Compound	Symmetry	Case	Method	Remark	Result
trigonal La₂CCl₂	No. 164	-	rVV10	-	lowest optical phonon at the zone centre (negative if imaginary) -100.6 cm⁻¹
orthorhombic LaY₂RhPd₂Al₃	No. 38	fixed LaY₂RhPd₂Sn₃ cell	DFT (PBEsol)	-	density of states within about 0.2 eV of the Fermi level 0.740 states/eV per atom
trigonal ScPbIO₆	No. 149	-	mBJ	-	median energy of the optical transitions 8.840 eV
Al5Ga2P6As	R3m	-	r2SCAN meta-GGA	-	volume 20.7 Å³/atom
orthorhombic Ga₆AlP₃As₄	No. 44	-	PET-MAD-S 1.6 (machine-learned potential)	-	shear modulus (Hill average) 43.64 GPa; Young's modulus (Hill average) 108.2 GPa; Poisson's ratio (Hill average) 0.240; Vickers hardness (empirical estimate) 6.589 GPa; longitudinal speed of sound in a polycrystal 5.279 km/s; transverse speed of sound in a polycrystal 3.086 km/s
TiCo	Pnma	-	LDA+SOC	-	density of states within about 0.2 eV of the Fermi level 0.835 states/eV per atom
TaV7	I4/mmm	-	PET-MAD-S 1.6 (machine-learned potential)	-	shear modulus (Hill average) 30.43 GPa; Young's modulus (Hill average) 85.19 GPa; elastic constant C11 183.0 GPa; elastic constant C12 134.4 GPa; elastic constant C13 108.7 GPa; elastic constant C33 205.1 GPa
tetragonal TiSiSe	No. 129	-	r2SCAN meta-GGA	doubtful: it relaxed to a cell whose proportions differ from the given one's by over 8%	volume 17.4 Å³/atom
Mn2Hf2CSi2	I4/mmm	spins alternating (001) planes	HSE06 hybrid DFT	-	calculated band gap 0.00 eV
tetragonal CrMnAl₂	No. 123	-	DFT (PBEsol)	-	elastic constant C12 28.63 GPa; elastic constant C13 137.5 GPa; elastic constant C33 194.7 GPa; elastic constant C44 131.4 GPa; largest spin moment on one atom 2.363 μB; Poisson's ratio (Hill average) 0.304
monoclinic elemental sulfur	No. 14	under biaxial strain of +2% in the (010) plane, other dimensions fixed	revM06	-	calculated smallest direct gap 5.119 eV
CrSi	P213	+3% biaxial strain in the (110) plane, other dimensions held	DFT (PBEsol)	-	energy relative to the unstrained cell 32.28 meV/atom; mean in-plane stress, positive in tension 13.66 GPa